Simulation summary

We ran HSE06 on PtSO4 [P42/m] and found that its calculated least direct gap is 4.39 eV, its calculated band gap with spin-orbit coupling is 3.98 eV and its calculated least direct gap with spin-orbit coupling is 4.20 eV.

When HfSe3 (hafnium triselenide) [Cmcm] is calculated with r2SCAN+rVV10, the hole density of states mass is 0.72 m_e, the effective density of valence states at 300 K is 1.5e+19 per cm³ and the distance to the next valence band is 0.06 eV.